reaction Ru(acac)3* + H* → Ru(acac)2* + Hacac* on Ru(10-15), Hacac: acetylacetone (enol), acac: acetylacetonate by RPBE//rev-vdW-DF2 (remark: this method puts whole depositions too far uphill) => ΔE$_{r}$ (each adsorbed species calculated separately) -1.03 eV